DFT results

Compound & Symmetry & System & Method & Remark & ⁹¹Zr dipolar hyperfine term T (A∥ = a$_{iso}$ + 2T) [MHz] \\
\hline
monoclinic ZrO2 & P21/c & N on O's site next to Sr on Zr's site, charge +2, spin 1/2, on the O site with 3 Zr at a mean 2.09 Å, about C1 symmetry, nucleus: Zr with 7 O at 2.01 to 2.32 Å and 1 N at 2.63 Å, 2.63 Å from the atom with the most spin & PBEsol on HSE06 geometries & the isotropic part lacks core polarization & -1.21 \\